Simulation summary

formula & symmetry & system & functional & result \\
\hline
AlB2-type B$_2$Mn & - & Sn at the Mn position, 1 in 8 & PBEsol+DMFT & maximum dynamically screened moment of a d shell in the paramagnetic state 2.842 μ_B; maximum equal-time d-shell moment 3.206 μ_B \\
FeIr$_4$P$_3$Y$_2$ & No. 21 & - & PBEsol+DMFT & maximum dynamically screened moment of a d shell in the paramagnetic state 2.194 μ_B; maximum equal-time d-shell moment 2.505 μ_B \\
L12 Fe$_3$Ge & - & Ir at the Ge position, 1 in 8 & PBEsol+DMFT & maximum dynamically screened moment of a d shell in the paramagnetic state 1.553 μ_B; maximum equal-time d-shell moment 2.201 μ_B \\
ordered CrHf$_{0.5}$Zr$_{0.5}$N$_2$ & No. 160 & C at the N position (site 4 of 8), 12.5% C & PBEsol+DMFT & maximum dynamically screened moment of a d shell in the paramagnetic state 2.095 μ_B; maximum equal-time d-shell moment 2.561 μ_B \\
TaAu & - & (101) film, about 12 Å thick ({111} on the underlying cubic axes), with Nb for the outermost Ta & PBEsol+DMFT & maximum dynamically screened moment of a d shell in the paramagnetic state 0.227 μ_B; maximum equal-time d-shell moment 1.815 μ_B; mass enhancement m*/m 1.087 \\
Pt2Ni12Si7 & P-6 & Co substituting for Ni (site 4 of 4), 8.33% Co & PBEsol+DMFT & maximum dynamically screened moment of a d shell in the paramagnetic state 0.331 μ_B; maximum equal-time d-shell moment 1.421 μ_B \\
CuNi$_5$(101) & No. 123 & 4.8 Å film & PBEsol+DMFT & maximum dynamically screened moment of a d shell in the paramagnetic state 0.727 μ_B; maximum equal-time d-shell moment 1.037 μ_B; mass enhancement m*/m 4.215 \\
3R-CuGaO$_2$ & - & Mn at the Cu position, 14.3% Mn & PBEsol+DMFT & maximum dynamically screened moment of a d shell in the paramagnetic state 4.395 μ_B; maximum equal-time d-shell moment 4.462 μ_B \\
Co$_2$FeSi & No. 123 & Ni at the Fe position, 1 in 8 & PBEsol+DMFT & maximum dynamically screened moment of a d shell in the paramagnetic state 2.391 μ_B; maximum equal-time d-shell moment 2.632 μ_B \\
Co$_2$NiPd$_2$(11-20) & No. 160 & 3.9 Å film & PBEsol+DMFT & maximum dynamically screened moment of a d shell in the paramagnetic state 1.705 μ_B; maximum equal-time d-shell moment 1.939 μ_B; mass enhancement m*/m 4.040 \\
SrMnSn & P4/nmm & neutral Sr vacancy, 24-atom cell & PBEsol+DMFT & maximum dynamically screened moment of a d shell in the paramagnetic state 4.696 μ_B; maximum equal-time d-shell moment 4.733 μ_B \\
D03 Fe$_3$Ga & No. 225 & Os at the Fe position (next to 8 Fe), 1 in 24 & PBEsol+DMFT & maximum dynamically screened moment of a d shell in the paramagnetic state 2.350 μ_B; maximum equal-time d-shell moment 2.629 μ_B \\